DFT results

With DFT (r2SCAN), we obtain for Rb2BiSbAl2O7 (space group P3m1) (remark: doubtful: it includes the strain energy of another functional's geometry) a ΔE_mix vs. P-3m1 Rb2Sb2Al2O7 and P-3m1 Rb2Bi2Al2O7 of -1.190 meV atom⁻¹.